DFT results

With HSE06 hybrid DFT, we obtain for SZn (No. 156) (biaxial ε∥ = -1.6%, (11-20) plane) a calculated electronic band gap of 3.44 eV. Experiment gives unstrained SZn (β, F-43m) a band gap of 3.54 eV (300 K). With DFT-LDA, we obtain for PtS4Zr (No. 10) (biaxial ε∥ = +1%, (100) plane) a calculated electronic band gap of 0.56 eV.